Simulation summary

hexagonal Ba3Mg3In2Ga (No. 189) (+3% biaxial strain in (11-20), no Poisson relaxation) was studied in PBEsol, where its D(E) averaged from about 0.2 eV below to about 0.2 eV above EF equals 0.908 states/eV per atom, its strain energy Es equals 10.88 meV per atom and its avg. in-plane stress (+ = tension) equals 1.759 GPa.
hexagonal LaNiGe (No. 194) was studied in PBEsol, where its D(E) averaged from about 0.2 eV below to about 0.2 eV above EF equals 1.065 states/eV per atom.
trigonal ZrAl5C4 (No. 156) was studied in SCAN, where its D(E) averaged from about 0.2 eV below to about 0.2 eV above EF equals 0.289 states/eV per atom.
Within PBEsol, monoclinic AgZrBi2Te4 (No. 10) (at 2 GPa) (remark: doubtful) is found to have a D(E) averaged from about 0.2 eV below to about 0.2 eV above EF of 0.506 states/eV per atom.
tetragonal Ru4CuAl5 (No. 123) (uniaxial strain ε = +1.5% along [100]) was studied in PBEsol, where its D(E) averaged from about 0.2 eV below to about 0.2 eV above EF equals 0.612 states/eV per atom, its strain energy Es equals 1.648 meV per atom and its uniaxial stress (tension positive) equals 2.744 GPa.
trigonal Sc6Sn2C (No. 164) (at the lattice parameters of Sc6Sn2O) was studied in PBEsol (remark: doubtful: the average over energy may be far from the value at the Fermi level itself, and can even change the other way), where its D(E) averaged from about 0.2 eV below to about 0.2 eV above EF equals 1.201 states/eV per atom.
Within LDA (VWN), cubic RuAu7 (No. 225) (at the lattice parameters of RuIr7) is found to have a D(E) averaged from about 0.2 eV below to about 0.2 eV above EF of 0.660 states/eV per atom and a largest on-site spin moment of 0.000 μB.
Within WC, orthorhombic SnGe3S4 (No. 47) is found to have a D(E) averaged from about 0.2 eV below to about 0.2 eV above EF of 0.028 states/eV per atom.